When C4 Th3 Y1(01-15) (space group R-3m) is calculated with DFT (r2SCAN), the surface energy σ is 1.18 J/m2.